Calculated properties

PbCdSe2 (P-4m2) | SCAN (remark: doubtful) | hole mass (harmonic mean over directions) 0.751 m_e
Zr2MoAg (P4/mmm) | HISS | calculated band gap 0.00 eV